Formula, Method, Remark, Result
Cmc21 Ge2ON2(110) on a P63/mmc WS2(0001) substrate, r2SCAN+rVV10, -, W_sep 0.323 J m-2; minimum interfacial distance 2.73 Å; interface dipole (ID) 0.629 eV
"Pnma Fe3C(110) on a P-3m1 BaMg2As2(10-11) substrate, coincidence cell 2", r2SCAN+rVV10, this method failed a lab check: work of separation, W_sep 1.41 J m-2
P63/mmc Ta4AlC3(0001) on a Fm-3m TiC(100) substrate, r2SCAN+rVV10, -, W_sep 4.07 J m-2; minimum interfacial distance 2.22 Å; ΔΦ (Ta4AlC3 relative to TiC) 0.322 eV
Fm-3m Al(100) on an I4/mmm Ca2ZnN2(001) substrate, r2SCAN+rVV10, this method failed a lab check: work of separation, W_sep 1.15 J m-2
P63/mmc WS2(0001) on a P-3m1 CaMg2As2(0001) substrate, r2SCAN+rVV10, -, W_sep 0.414 J m-2; minimum interfacial distance 2.81 Å; interface dipole (ID) 0.660 eV
Fm-3m Al(110) on a P-31m Li2ZrF6(10-10) substrate, r2SCAN+rVV10, this method failed a lab check: work of separation, W_sep 0.219 J m-2
"Fm-3m Co2FeGa(100) on a P4mm BaTiO3(100) substrate, coincidence cell 2", r2SCAN+rVV10, this method failed a lab check: work of separation, W_sep 3.20 J m-2
Fm-3m Au(100) on a Pnma SrNbO3(010) substrate, r2SCAN+rVV10, -, W_sep 1.99 J m-2; minimum interfacial distance 3.28 Å; ΔΦ (Au relative to SrNbO3) 2.73 eV